First-principles data

1. amorphous In-Zn-O with In:Zn = 2:1, O atom (bonded to 4 In; 3.25 Å from the defect) at interstitial H (charge -1; as a hydroxyl; nearest metals Zn at 2.3 Å, Zn at 2.5 Å, In at 2.7 Å, In at 2.9 Å and In at 2.9 Å): r2SCAN (remark: not checked against measurements; a learned potential made the glass; it may ionize in a larger cell; metals trap two of the electrons, and in HSE06 such forms are almost never as stable as charge +1; includes a lasting rearrangement of the glass; without the cell's charged background, about 0.2 eV higher per unit of positive charge; with the core hole its sign may differ) initial-state O 1s binding energy relative to the average for oxygen in the defect-free film 0.18 eV, defect-induced initial-state shift in the O 1s binding energy of the same atom 0.12 eV
2. NHNH* on Mo(321): rev-vdW-DF2 closest N(ads)–Mo(surf) contact 2.13 Å, N-H bond length of the adsorbed species 1.03 Å, nitrogen–nitrogen bond length in the adsorbate 1.48 Å